Simulation summary

cubic BN, nitrogen vacancy defect, charge 0, spin 1/2, about D2d symmetry, nucleus: B with 4 N at 1.56 Å, 2.52 Å from the atom with the most spin, mean of 8 alike / r²SCAN on HSE06 geometries / quadrupole coupling eQVzz/h of ¹¹B 0.06 MHz / net spin on the atom (in its Voronoi cell) 0.008 electrons